First-principles data

compound	space group	system	method	remark	result	experiment
CuSe	P63mc	-	r2SCAN+D4	-	electronic density of states near the Fermi level (within about 0.2 eV) 0.715 states/eV per atom; mean Fermi velocity ⟨v_F⟩ 5.005 10⁵ m/s	-
InTiLa2O6	P4/mmm	-	revPBE	doubtful	electronic density of states near the Fermi level (within about 0.2 eV) 0.468 states/eV per atom	-
FeB-type MnB	Pnma	-	DFT (PBE)	-	electronic density of states near the Fermi level (within about 0.2 eV) 0.496 states/eV per atom; spin polarization around the Fermi energy 27.66 %; maximum atom-resolved spin moment 1.938 μ_B	-
Al2CaGe2	P-3m1	with the lattice vectors of YAl2Ge2	DFT (r2SCAN)	-	electronic density of states near the Fermi level (within about 0.2 eV) 0.140 states/eV per atom	-
NiPtCoFe	Pmmm	-	DFT (PBEsol)	-	electronic density of states near the Fermi level (within about 0.2 eV) 0.727 states/eV per atom; spin polarization around the Fermi energy -47.11 %; maximum atom-resolved spin moment 2.885 μ_B	-
Cu2Zn	I4/mmm	+2% biaxial strain in (001), no Poisson relaxation	DFT (PBE)	-	electronic density of states near the Fermi level (within about 0.2 eV) 0.310 states/eV per atom; mean Fermi velocity ⟨v_F⟩ 10.98 10⁵ m/s; average in-plane stress (tensile positive) 4.404 GPa	-
SnZnLi3	R3m	ε_[0001] = +3.6%, uniaxial	DFT (r2SCAN)	-	electronic density of states near the Fermi level (within about 0.2 eV) 0.206 states/eV per atom	-
RuB2-type OsB2	-	12 GPa	DFT (LDA)	-	electronic density of states near the Fermi level (within about 0.2 eV) 0.204 states/eV per atom	-
Ni6MoNb	P-6m2	-	vdW-DF2	-	electronic density of states near the Fermi level (within about 0.2 eV) 0.714 states/eV per atom	-
GaYSc2As4	Pmmm	5 GPa	DFT (PBE)	-	electronic density of states near the Fermi level (within about 0.2 eV) 0.203 states/eV per atom	-
FeNaAs	P4/nmm	-	WC	doubtful	electronic density of states near the Fermi level (within about 0.2 eV) 0.528 states/eV per atom	-
CrNbCSi	R3m	6 GPa	DFT (PBE)	-	electronic density of states near the Fermi level (within about 0.2 eV) 0.871 states/eV per atom; mean Fermi velocity ⟨v_F⟩ 2.672 10⁵ m/s; spin polarization around the Fermi energy -15.63 %; maximum atom-resolved spin moment 0.542 μ_B	-
SnTaSe4	-	2D form, uniaxial strain ε_xx = -1.5%, x ∥ shortest lattice vector	DFT (PBEsol)	-	electronic density of states near the Fermi level (within about 0.2 eV) 0.404 states/eV per atom; energy relative to the unstrained structure 1.788 meV/atom; uniaxial stress (tension positive) -0.763 N/m	-
B2 FeCo	Pm-3m	-3% biaxial strain in (001), no Poisson relaxation	DFT (PBEsol)	-	electronic density of states near the Fermi level (within about 0.2 eV) 0.802 states/eV per atom; mean Fermi velocity ⟨v_F⟩ 3.514 10⁵ m/s; spin polarization around the Fermi energy -63.63 %; maximum atom-resolved spin moment 2.590 μ_B; average in-plane stress (tensile positive) -15.88 GPa	unstrained FeCo (Pm-3m): ordered moment 2.9 μB (for Fe)
Ga2NAs	R3m	-	DFT (LDA)	-	electronic density of states near the Fermi level (within about 0.2 eV) 0.125 states/eV per atom	-
MnP-type NiSi	Pnma	+6.75% shear strain between [010] and [100]	DFT (LDA)	-	electronic density of states near the Fermi level (within about 0.2 eV) 0.259 states/eV per atom; energy relative to the unstrained structure 24.12 meV/atom; shear stress σ_s 9.848 GPa	-